{"formula": "monoclinic Zr4N5", "sg": "C2/m, monoclinic", "xc": "DFT-r2SCAN", "shear modulus [GPa]": 123, "E-modulus [GPa]": 311}
{"formula": "cubic Nb6GeSb", "sg": "Pm-3, cubic", "xc": "DFT-r2SCAN", "shear modulus [GPa]": 68, "E-modulus [GPa]": 182}
{"formula": "NdCu4Si2", "sg": "P42/mnm", "xc": "DFT-r2SCAN", "shear modulus [GPa]": 35, "E-modulus [GPa]": 96}
{"formula": "monoclinic NiPt3Si4", "sg": "P21/m, monoclinic", "xc": "DFT (LDA)", "shear modulus [GPa]": 85, "E-modulus [GPa]": 223}